First-principles data

SiO2 on Si0.5Ge0.5(001) strained to the silicon lattice, Si dangling bond (backed by two Si and one Ge, a centre of the Pb family) near the interface, 0.9 Å into the Si0.5Ge0.5 from interface 1, total charge 0, reaction: Si• + H2 → Si-H + H by r²SCAN+rVV10 (remark: one path at one site in one model; the same calculation in HSE06 missed its lab check) -> total-energy change from separated reactants to separated products 1.22 eV
interstitial O atom close to the interface of amorphous HfO2 with single-layer MoS2, 0.1 Å into the monolayer MoS2 from interface 2, bonded to 3 Hf at charge +2, bonded to 3 Hf at charge -2 by HISS (remark: one site in one model; a metastable level in HSE06; includes a wider rearrangement of the stack; the defect moves or rebonds away from this site; the same calculation in HSE06 missed its lab check) -> (+2/+1) charge transition level above the VBM of monolayer MoS2 1.31 eV, (+1/0) charge transition level above the VBM of monolayer MoS2 0.13 eV
gaseous Nb(SiMe3)F4, name: tetrafluoro(trimethylsilyl)niobium by binary-encounter-Bethe (BEB) theory on Hartree-Fock orbitals with an ωB97M-V threshold (remark: not checked against measurements) -> electron-impact TICS at 70 eV 17.7 Å², electron-impact TICS at 100 eV 18.0 Å², electron-impact TICS at 200 eV 15.3 Å², electron-impact TICS at 500 eV 9.47 Å², electron-impact TICS at 1000 eV 5.88 Å²
zinc-blende GaAs in F-43m, O on As's site next to Si on Ga's site, charge +1, spin 1/2, about C1 symmetry, nucleus: Ga with 3 As at 2.40 to 2.42 Å, 4.14 Å from the atom with the most spin by DD-PBE0 on HSE06 geometries (remark: this charge is never the stable one; the isotropic part lacks core polarization) -> A_iso(⁶⁹Ga) 50.3 MHz, anisotropic part (A∥ − a_iso)/2 of the ⁶⁹Ga hyperfine interaction 18.3 MHz
Si0.5Ge0.5(100)-(2×1), with one H on each dimer atom, etch step H2O2(g) → H2O (near the surface, with no covalent bond to it) + O (on the site's neighbour Si and a further Ge), with the surface's Si-Ge parted (the first reaction of H2O2 near the Si-Si back bond of (*Ge)(*GeH)(*Si)SiH), near the site: one Si that starts bonded to Si at 2.36, Si at 2.36, Si at 2.39 and Ge at 2.41 Å, 1.22 nm² cell by HSE06-D3(BJ)//r²SCAN+rVV10 with a ωB97M-V cluster correction (remark: not checked against measurements; one random arrangement of the alloy) -> adsorption energy E_ads before reaction (negative = exothermic) -0.29 eV, product energy minus the sum of the isolated reactant energies -4.26 eV
structurally reorganized variant of NH2- and NH-bearing amorphous Si3N4, one impact of a neutral 25 eV O atom, θ = 0° from the surface normal, impact parameter b = 1.12 Å (N, depth 4.2 Å) and 0.41 Å (Si, depth 5.2 Å), T_slab = 0 K, depth = 0 at the topmost host atom, negative above by r²SCAN molecular dynamics (remark: one trajectory, not a mean; a learned potential made the glass) -> kinetic energy (KE) of the substrate atoms at a simulation time of 245.6 fs 6.25 eV
HfSi2 in Cmcm by r2SCAN (remark: not checked against measurements) -> bulk ballistic conductance per unit area along [1-10] at 300 K 0.243 ×10¹⁵ S/m²
amorphous gallium-zinc oxide (1:1 Ga:Zn), O atom (bonded to 2 Ga and 1 Zn; 3.30 Å from the defect) at an O vacancy with one H 2.4 Å away (charge -1; as H on metal; the missing O was bonded to 1 Ga and 2 Zn; the metals nearest to the vacant site are Ga at 1.4 Å, Zn at 1.6 Å, Zn at 1.7 Å, Ga at 3.3 Å and Ga at 3.4 Å) by HSE06 on r²SCAN geometries (remark: such values missed their lab check; a learned potential made the glass; metals trap two of the electrons; the sign means little, as η is near 1) -> ¹⁷O QCC (C_Q) 3.94 MHz
amorphous In-Zn oxide (In:Zn = 5:1), O atom (bonded to 4 In; 3.85 Å from the defect) at an O vacancy (charge 0; the missing O was bonded to 2 In and 2 Zn; nearest metals In at 1.6 Å, Zn at 1.9 Å, In at 2.2 Å, Zn at 2.7 Å and In at 3.8 Å) by LAK on r²SCAN geometries (remark: such values missed their lab check; a learned potential made the glass; it may ionize in a larger cell) -> ¹⁷O QCC (C_Q) 2.11 MHz
a shorted capacitor of polar (Pca21) Hf0.5Zr0.5O2 (001) between LaO-ended LaNiO3(001) electrodes, 8 cation planes thick, ordered alloy, cubic perovskite LaNiO3 strained to fit the film, abrupt single-domain model, polarization counted from cubic fluorite by PBEsol in Quantum ESPRESSO on r²SCAN+rVV10 geometries (remark: not checked against measurements; the electrode is strained by up to 6.2%; an electrode reconstructed) -> electric field in the film perpendicular to the interfaces (positive in the polarisation direction) -2.0 MV/cm
amorphous indium-gallium oxide (3:1 In:Ga), Ga atom (bonded to 5 O; to 6 O without the defect; 2.27 Å from the defect) at an O vacancy (charge +2; the missing O was bonded to 2 In and 1 Ga; nearest metals In at 2.3 Å, Ga at 2.3 Å, In at 2.4 Å, Ga at 3.2 Å and In at 3.4 Å) by HSE06 on r²SCAN geometries (remark: such values missed their lab check; a learned potential made the glass; includes a lasting rearrangement of the glass) -> C_Q(⁷¹Ga) -24.0 MHz
HfB2 in P6/mmm, V_B–O complex, O coordination: 1 B, vacancy E_f included, O ref.: H2O with H2 evolved, B ref.: pure element by PBEsol on rescaled r²SCAN geometries (remark: not checked against measurements) -> dissolution energy neglecting zero-point vibrations 4.50 eV, ZPE-corrected solution energy (ZPE from r2SCAN) 4.29 eV
gaseous GeH3(iPr), name: isopropylgermane by binary-encounter-Bethe (BEB) theory on G0W0 levels//ωB97X-D3(BJ) (remark: not checked against measurements) -> electron-impact TICS at 100 eV 13.0 Å², electron-impact TICS at 200 eV 9.99 Å², electron-impact TICS at 500 eV 5.69 Å², electron-impact TICS at 1000 eV 3.41 Å²
monoclinic HfO2, defect pair of substitutional In on the Hf site and substitutional Ta on the Hf site, charge +1, spin 1/2, about C1 symmetry, nucleus: O with 3 Hf at 2.04 to 2.19 Å, 2.7 Å from the atom with the most spin by DD-PBE0 on HSE06 geometries (remark: the sign means little, as η is near 1) -> CQ(¹⁷O) -1.65 MHz
gas-phase formation of Hf(OH)4 and HCl from Hf(OH)3Cl and H2O by protonolysis by PW6B95-D3(BJ)//ωB97X-D3(BJ) (remark: the same calculation in ωB97M-V missed its lab check on transition metals' reaction enthalpies) -> H(products) − H(reactants) at 298 K 40.8 kJ mol⁻¹
α-Al2O3 in R-3c, Bi on Al's site, charge -1, spin 1/2, about C3 symmetry, nucleus: Al with 6 O at 1.88 to 1.99 Å, 3.2 Å from the atom with the most spin by HSE06 -> aluminum-27 nuclear quadrupole coupling eQV_zz/h 2.25 MHz, nuclear quadrupole coupling asymmetry η 0.00, N↑ − N↓ in the atom's Voronoi cell 0.030 electrons, p-orbital spin population in the atom's PAW sphere 0.001 electrons, integrated d spin density inside the atomic PAW sphere 0.002 electrons
wurtzite Zn0.67Mg0.33O with Ge on 4.17% of the cation sites and compensating vacancies on 4.17% of the cation sites, stress-free, one quasi-random Zn28Mg16Ge2O48 cell, uniform polarization reversal through the layered hexagonal structure by PBEsol (remark: the same calculation in r2SCAN+rVV10 missed its lab check; real films switch at far lower fields) -> intrinsic coercive field for forward switching, from the steepest slope of the energy path 8.4 MV/cm, backward-switching intrinsic Ec, from the steepest gradient of the energy–polarization path 8.9 MV/cm
the reaction CH2CC* → CHCC* + H* on Co/Si-terminated CoSi2(110) by rev-vdW-DF2 -> C–H distance in the transition state, breaking bond 1.61 Å, transition-state imaginary-mode wavenumber with immobile slab atoms, sign dropped 835 1/cm, net atomic Bader charges summed over the adsorbate in the transition state -1.57 e, ΔZPE‡ (forward) -0.16 eV
InGaZnO4 in P2/m, Al on Ga's site next to interstitial O, with its cations ordered, net spin 1 μB at charge -1 and 0 μB at charge -2, in a metastable form at charge -2 by DD-r²SCAN (remark: one charge is never the lowest (negative U); the pair isn't bound at some charges) -> (−/2−) defect level above the top of the valence band 3.01 eV, (−/2−) defect level below the bottom of the conduction band 1.08 eV
F-43m GaSb host with bismuth incorporated at 3.12% of the antimony lattice positions (5.5×10²⁰ cm⁻³), non-SOC calculation, ordered array of charge-neutral dopants, undoped r2SCAN+rVV10 cell parameters by r2SCAN (remark: not checked against measurements) -> free carriers per dopant in the host bands 0.00
acid-promoted Hf-O bond hydrolysis of HfF3-OSi(OH)3 by H3O⁺ in aqueous solution (cluster model of Hf silicate), reactants plus 3 explicit H2O, etchant conc. 1 M, hydrolysis route by LC-ωPBE-D3(BJ)/SMD//B3LYP-D4 (remark: this method missed its lab check; the change with temperature is unreliable; B3LYP-D4 and ωB97M-V disagree, so the saddle may be misplaced; the metal has fewer neighbors than in many solids, so may react far more easily than its film; the metal may hold too few waters; ωB97M-V's barriers on metals are below measured ones; forms with a further bridge, which can be much lower, were left out) -> per-bond log10 TST rate (rate in s⁻¹) for 1 M etchant at T = 80 °C 9.9, per-bond log10 TST rate (rate in s⁻¹) for 1 M etchant at T = 160 °C 10.5
amorphous In-Zn oxide (In:Zn = 1:1), O atom (bonded to 3 In and 1 Zn at 1.93 to 2.29 Å), defect-free, quenched sample 7 by r2SCAN (remark: such values missed their lab check; a learned potential made the glass) -> ¹⁷O QCC (C_Q) 2.24 MHz, asymmetry parameter of the nuclear quadrupole interaction 0.87
substitutional C on an O site with added H near the amorphous HfO2/amorphous InGa3Zn2O8 interface, at a depth of 0.1 Å in amorphous HfO2 from interface 1 by HSE06 (remark: one site in one model; one charge is only metastable; the glass itself may hold the carrier; this method missed its lab check) -> thermodynamic charge-state transition energy (0/-1) measured from the valence band top of amorphous InGa3Zn2O8 2.98 eV
gaseous Sn(C2H5)2(CH3)2 by ωB97X-D3(BJ) -> μ 0.01 D
GaN, defect pair of substitutional As on the N site and the N self-interstitial, spin state with total moment 1 μB for defect charge +2 and 0 μB for defect charge +1 by r2SCAN (remark: it has rearranged away from the named sites; one charge is never the lowest (negative U); the pair isn't bound at some charges; such values missed their lab check) -> energy released on relaxing charge state +2 from the equilibrium geometry of charge state +1 to its own 0.55 eV, mean number of phonons emitted (Huang–Rhys factor) on relaxing in charge state +2 from the charge +1 geometry 15, accepting-mode phonon energy ħΩ for charge state +2, along the +2/+1 configuration coordinate 31 meV, energy released on relaxing charge state +1 from the equilibrium geometry of charge state +2 to its own 0.62 eV, mean number of phonons emitted (Huang–Rhys factor) on relaxing in charge state +1 from the charge +2 geometry 16, accepting-mode phonon energy ħΩ for charge state +1, along the +2/+1 configuration coordinate 33 meV
Ru in P63/mmc, O_i–P_Ru defect pair, 96-site cell, d_pair = 2.98 Å, 3 host neighbors in common, CN(O–Ru) = 4 by r2SCAN -> distance of the phosphorus atom from its nominal lattice position 0.18 Å
reactant adduct in the vapor-phase ligand-exchange step MoH(O)2Br + BH3 → MoH2(O)2 + BH2Br, spin-zero state by PBE0-D3(BJ)//ωB97X-D3(BJ) (remark: not checked against measurements) -> 298 K enthalpy referenced to the isolated reactants -158.9 kJ mol⁻¹
reaction IrCp(CO)2* → Ir(cyclo[CCHCHCHCH])(CO)2* + H* on Ir(211) precovered with 7.7 CO per nm², cell cross-section 1.82 nm^2 by RPBE//rev-vdW-DF2 -> transition-state energy relative to the gas-phase reactant 1.58 eV, TS energy shift, covered minus clean surface, gas-referenced 3.60 eV
AlN, defect pair of substitutional Mg on the Al site and substitutional Mg on the Al site, net charge 0, S = 1 spin state, roughly Cs-symmetric by DD-PBE0 on HSE06 geometries -> spin population summed over all Al atoms -0.01 electrons, spin population summed over all Mg atoms 0.05 electrons, spin population summed over all N atoms 1.96 electrons
ZrO2:(Al,H) in the polar Pca2₁ phase, 6.25% cation-site Al and 3.12% anion-site H, σ = 0, one Zr30Al2O62H2 SQS supercell, coherent polarization reversal with polar/spacer layer exchange by r²SCAN+rVV10 -> V‡ per cation site 33.68 Å³, calculated E_gap (at the transition state) 4.35 eV
TiSi in Pnma, vacancy-mediated Sn diffusion, substituting for Si, with an Si vacancy partner, cell setting b < c < a by optB86b-vdW on r²SCAN geometries (remark: not checked against measurements) -> impurity–vacancy binding energy (positive if attractive) 0.58 eV
dissociative attachment process e + CrOF4 → O⁻ + CrF4 in the gas phase by CCSD(T)//ωB97X-D3(BJ) (remark: not checked against measurements; some of this molecule's thresholds have a large triples correction) -> thermochemical threshold Eth(0 K) 0.79 eV